## tetragonal TbAgTe2 (space group P-421m)
r²SCAN, averaged at 300 K, over all directions results
average hole effective mass: 0.46 mₑ

## monoclinic K2Se2O7 (space group C2/c)
the study of doping limits (r²SCAN, against HSE06's band edges) results
VBM-referenced Fermi energy at the hole-doping limit: 1.61 eV

## monoclinic BiIn2O5 (space group C2/c)
r²SCAN results
crystallographic density D_x: 7.62 g/cm3
E_compound − E_competing phases: 107 meV atom⁻¹
atomization energy per atom: 4.13 eV/atom
electronic DOS g(E_F): 0.31 per eV per atom

## MoGe2 (space group P6222), (11-20) surface
r²SCAN results
work function Φ: 4.4 eV

## orthorhombic CdZn2O3 (space group Cmc21)
the study of doping limits (r²SCAN, against HSE06's band edges) results
VBM-referenced Fermi energy at the hole-doping limit: 0.21 eV
upper limit of the Fermi level under n-type doping, measured down from the CBM: -1.657 eV

## ScZr30Sn18Si5 (space group R-3m)
r²SCAN results
shear elastic modulus: 71 GPa
Young's modulus (Y): 176 GPa

## Mo2AlGe3 (space group P3212), (10-10) surface
r²SCAN results
surface energy per unit area: 1.8 J m-2

## Zr6FeTe2 (space group P-62m)
r²SCAN results
calculated band-gap energy: 0.0 eV

## orthorhombic Ba4AlSi3 (space group Pmm2), H_i defect
r²SCAN results
H–host binding energy for a single guest atom: 0.75 eV
ΔV_rel(H_i): 3.5 Å3
Δμ_tot of the cell upon incorporation of a single H atom: -1.89 μB

## Y2Mn2O7 (space group Fd-3m)
r²SCAN results
formation energy per atom: -2.9 eV/atom

## trigonal Fe2Co3Ge (space group P-3m1)
r²SCAN results
maximum atomic magnetic moment μ_max: 3.13 μB
magnetization: 1.84 T
Fermi-level spin polarization magnitude: 69 %
magnetic energy difference ΔE = E_other − E_FM (lowest-energy other order): 99 meV per magnetic atom

## Y2OS2 (space group P21/c)
r²SCAN+D4 results
bulk elastic modulus: 99 GPa

## tetragonal MgV2O4 (space group I41/a)
r²SCAN+U (on a learned potential's structures, which DFT didn't relax again where its forces were small, with any size correction from that potential's own relaxations) results
activation barrier for interstitial hydrogen migration in three dimensions: 0.399 eV

## Nb7Zn6 (space group R-3m), (11-23) surface
r²SCAN results
surface energy per unit area: 2.2 J m-2

## monoclinic Sn3WO6 (space group C2/c), (100) slab, slab: large
the study of adsorption in HSE06 (starting from r²SCAN's structures) results
E_ad of H using HSE06: 0.30 eV

## hexagonal Sc2CSb (space group P63/mmc), (0001) slab
r²SCAN results
surface energy per unit area: 1.5 J m-2

## monoclinic NaCuO2 (space group C2/m), neutral V_O defect, under oxygen-rich conditions
r²SCAN results
defect formation enthalpy ΔH_f: 2.4 eV

## TlTaSe3 (space group Pnma)
HSE06 with spin-orbit coupling where it matters, averaged at 300 K, over all directions results
⟨m_h*⟩ (HSE06): 1.32 mₑ

## hexagonal Y3S4 (space group P63/m)
r²SCAN results
crystallographic density D_x: 3.28 g/cm3
E_compound − E_competing phases: 105 meV atom⁻¹
atomization energy per atom: 5.74 eV/atom
electronic DOS g(E_F): 0.58 per eV per atom

## rhombohedral Pd3Tl2Se2 (space group R-3m)
r²SCAN results
cell volume per atom: 21 Å3/atom

## trigonal Sm2CuIn3 (space group P3m1)
r²SCAN results
formation energy per atom: -0.6 eV/atom

## rhombohedral Sr2Rh3Zn (space group R-3m), (0001) slab
BEEF-vdW, on RPBE's structures results
BEEF-vdW adsorption energy of CO: -3.25 eV

## triclinic MgCr2F12 (space group P-1)
r²SCAN+U+rVV10 results
shear elastic modulus: 20 GPa
Young's modulus (Y): 47 GPa

## hexagonal Ru3Ir (space group P63/mmc), (10-11) slab
r²SCAN results
work function Φ: 4.6 eV

## tetragonal NaTlTe (space group P4/nmm)
r²SCAN+rVV10 results
bulk elastic modulus: 22 GPa

## BaPd2PbAs (space group I4/mmm), (112) surface
r²SCAN results
surface energy per unit area: 0.7 J m-2

## monoclinic Zr4C3 (space group C2/m), (100) slab
the study of adsorption in HSE06 (starting from r²SCAN's structures) results
E_ad of H using HSE06: -1.43 eV
E_ad of Cl using HSE06: -3.24 eV
E_ads(H) − E_ads(Cl) (HSE06): 1.81 eV

## tetragonal ZrTaN (space group P4/nmm), (001) slab, sites: 2
RPA, on RPBE's structures results
E_ads^RPA(CO): -0.50 eV

## monoclinic Sr3Ga2As4 (space group C2/c)
r²SCAN results
crystallographic density D_x: 4.78 g/cm3
E_compound − E_competing phases: -6 meV atom⁻¹
atomization energy per atom: 3.56 eV/atom
experimental value: density = 4.847 g/cm³ (single crystal, 200 K, calculated from X-ray cell)

## orthorhombic HfTi2N (space group Cmmm)
r²SCAN results
net magnetization: 0.0 μB per atom

## tetragonal GdZrP (space group I4/mmm), (001) slab
r²SCAN results
surface energy per unit area: 1.0 J m-2

## hexagonal LiPd2Sb2 (space group P-6m2)
r²SCAN results
net magnetization: 0.0 μB per atom